monoclinic NpPdSe₃Sr (P2₁/m) was studied in r2SCAN+rVV10, where its formation energy from the elements equals -1.60 eV atom⁻¹.
cubic Ti₃Zn (Pm3̄n) was studied in r²SCAN, where its minimum Ti–Ti interatomic distance equals 2.52 Å and its shortest Ti–Zn distance equals 2.82 Å.